According to SevenNet-l3i5 (machine-learned potential), Zr$_4$TaNb$_4$V$_3$N$_4$ (I4mm) has a heat of formation of -0.78 eV/atom.